Simulation summary

Within DFT (PBEsol), Mo6 Nb5 Ti1 in Immm (remark: without LO-TO splitting) is found to have a highest optical phonon frequency at Γ of 274 1/cm.